Simulation summary

1. GdGaAl3 (I4mm): DFT-r2SCAN density 5.25 g/cm³, energy above competing phases 40 meV/atom, cohesive energy 3.89 eV/atom, states at Fermi level 0.43 per eV per atom
2. Cs2HgFeCl6 (Fm-3m): r2SCAN+rVV10 density 4.39 g/cm³, energy above competing phases 47 meV/atom, cohesive energy 3.09 eV/atom, states at Fermi level 0.06 per eV per atom